First-principles data

VMoIr6 [P-6m2, #187], Cu_Ir (site 2 of 2), 16.7% Cu substitution
functional: LDA
density of states within about 0.4 eV of the Fermi level: 0.718 states/eV per atom

(110)-oriented IrRhZnGa surface [F-43m, #216], d_slab = 4.2 Å
functional: HSE12
remark: doubtful: it includes the strain energy of another functional's geometry
surface energy: 2.09 J/m2

Ti3Pd4 [R-3, #148], Cu_Pd (8-fold site), 1-in-16 replacement
functional: BLYP
density of states within about 0.4 eV of the Fermi level: 1.139 states/eV per atom

(001)-oriented CsGaSe2 surface [C2/c, #15], d_slab = 11.3 Å
functional: PBEsol
surface energy: 0.36 J/m2

Ca2Pt3PdAl4 [P-4m2, #115], neutral V_Pt (5-fold site), 30-atom supercell
functional: HISS
density of states within about 0.4 eV of the Fermi level: 0.369 states/eV per atom

SrAgAl2Si [Imm2], (100) surface, 6.3 Å film
functional: HSE06
remark: doubtful: it includes the strain energy of another functional's geometry
surface energy: 1.08 J/m2

(11-20)-oriented Ba2NiZn surface [R3m, #160], d_slab = 6.5 Å
functional: WC
surface energy: 0.89 J/m2

Ru3CoAgAl5 [Cm, #8], neutral V_Al (next to 2 Ag, 4 Al, 1 Co and 3 Ru), pure-element reservoirs, 30-atom supercell
functional: r2SCAN+rVV10
remark: doubtful: it includes the strain energy of another functional's geometry
formation energy: 1.97 eV

(010)-oriented La3Pd2Au3 surface [Cmcm, #63], d_slab = 10.5 Å
functional: r2SCAN
surface energy: 0.91 J/m2

Sr3YPd8 [Cm, #8], neutral V_Pd (site 3 of 4), 36-atom supercell
functional: HSE06
density of states within about 0.4 eV of the Fermi level: 0.345 states/eV per atom

PdCu5Zn6 [Cmmm], (010) surface, 17.2 Å film
functional: HISS
density of states within about 0.2 eV of the Fermi level: 0.245 states/eV per atom

Mg2PdBi [P4/mmm]
functional: PBEsol
bulk modulus: 66 GPa